DFT results

According to r2SCAN, In$_2$Te$_5$ (diindium pentatelluride) (space group I4/m) ((001)-plane biaxial strain: -3%) has a lowest q = 0 optical phonon frequency ν$_{opt}$ (minus sign if imaginary) of 44.74 cm^-1, a relative permittivity ε$_r$ (electronic contribution, averaged over directions) of 12.74 and a polarization-averaged long-wavelength refractive index of 3.570.

At the r2SCAN level, SnZn$_2$SiAs$_4$ (space group I$\bar{4}$2m) (at 0.5 GPa) shows a lowest q = 0 optical phonon frequency ν$_{opt}$ (minus sign if imaginary) of 70.88 cm^-1.

At the PBEsol level, InBN$_2$ (space group P$\bar{4}$m2) ((110)-plane biaxial strain: -0.75%) shows a lowest q = 0 optical phonon frequency ν$_{opt}$ (minus sign if imaginary) of 243.5 cm^-1, a Tr(κ$_L$)/3 at room temperature of 40.78 W/(m·K), a lattice thermal conductivity perpendicular to the c axis at room temperature of 43.96 W/(m·K), a c-axis component of the lattice thermal conductivity tensor at room temperature of 34.41 W/(m·K) and a mean phonon thermal conductivity κ$_{ph}$ at room temperature, excluding phonon-isotope scattering of 41.16 W/(m·K).

According to PBEsol+D3(BJ), Rb2SCl6 (space group Fm-3m) (+0.5% uniaxial strain along [111]) has a lowest q = 0 optical phonon frequency ν$_{opt}$ (minus sign if imaginary) of 61.62 cm^-1, a relative permittivity ε$_r$ (electronic contribution, averaged over directions) of 4.075, a polarization-averaged long-wavelength refractive index of 2.019 and an optical birefringence (extraordinary minus ordinary) of -0.007.

At the HSE06 level, 2H-SiGe shows a lowest q = 0 optical phonon frequency ν$_{opt}$ (minus sign if imaginary) of 77.04 cm^-1.

At the PBEsol level, ZrKCs$_2$OBr$_5$ (space group I4mm) shows a lowest q = 0 optical phonon frequency ν$_{opt}$ (minus sign if imaginary) of -32.00 cm^-1, a relative permittivity ε$_r$ (electronic contribution, averaged over directions) of 3.114, a polarization-averaged long-wavelength refractive index of 1.765 and an optical birefringence (extraordinary minus ordinary) of -0.044.

According to optB88-vdW, Si4GeC3 (space group P-43m) (+1.6% biaxial strain in the (001) plane, other dimensions held) has a lowest q = 0 optical phonon frequency ν$_{opt}$ (minus sign if imaginary) of 216.5 cm^-1.

At the PBEsol level, In$_2$NiLaSi (space group Imm2) shows a lowest q = 0 optical phonon frequency ν$_{opt}$ (minus sign if imaginary) of 20.80 cm^-1.